Simulation summary

With PBE0-D3(BJ), we obtain for gaseous [B(NEtMe)3]2 (remark: a species has a lower, rearranged form) a permanent dipole moment of 0.05 D, an energy of the highest-lying occupied molecular orbital of -5.74 eV, a calculated HOMO–LUMO gap of 5.46 eV, a ZPE of 1785.6 kJ/mol, a S⦵(298 K) of 891 J/(mol K) and a harmonic frequency of the mode with the highest IR intensity of 1533 cm-1.
Calculations on gaseous AlCl2(OiPr) with PBE0-D3(BJ) yield a permanent dipole moment of 2.24 D, an energy of the highest-lying occupied molecular orbital of -8.49 eV, a calculated HOMO–LUMO gap of 7.48 eV, a ZPE of 268.0 kJ/mol, a S⦵(298 K) of 407 J/(mol K) and a harmonic frequency of the mode with the highest IR intensity of 1217 cm-1.